Simulation summary

r2SCAN+U predicts that the barium iron oxide BaFe2O4 (space group R3) has a total magnetic moment per atom of 0.00 Bohr magnetons per atom. r2SCAN+U predicts that the lithium aluminum vanadium oxide LiAlV4O6 (space group P-31m) has a total magnetic moment per atom of 0.00 Bohr magnetons per atom. r²SCAN gives Be4BAs (space group I4_1/amd) a total magnetic moment per atom of 0.00 Bohr magnetons per atom. r2SCAN+rVV10 predicts that Cs2Te (space group Fm-3m) has a total magnetic moment per atom of 0.00 Bohr magnetons per atom. r²SCAN predicts that the lead nickel osmium oxide Pb2NiOsO6 (space group P2_1/c) (remark: the magnetic order is undecided) has a total magnetic moment per atom of 0.00 Bohr magnetons per atom. r²SCAN predicts that the lanthanum platinum silicide LaPtSi2 (space group Immm) has a total magnetic moment per atom of 0.00 Bohr magnetons per atom. r²SCAN gives NbH3 (space group Fm-3m) a total magnetic moment per atom of 0.00 Bohr magnetons per atom. r2SCAN+U gives the lithium manganese fluoride LiMnF4 (space group R3) (remark: the magnetic order is undecided) a total magnetic moment per atom of 0.00 Bohr magnetons per atom. r²SCAN gives ThFe12 intermetallic (space group P6/mmm) a total magnetic moment per atom of 2.36 Bohr magnetons per atom. r2SCAN+rVV10 gives the cesium rubidium manganese chloride Cs2RbMnCl6 (space group I4/m) (remark: the magnetic order is undecided) a total magnetic moment per atom of 0.40 Bohr magnetons per atom. HSEsol predicts that Rb2LiAs7 (space group R3) has a total magnetic moment per atom of 0.00 Bohr magnetons per atom. GGA-PBE predicts that Cu5In4S9 (space group C2) has a total magnetic moment per atom of 0.00 Bohr magnetons per atom.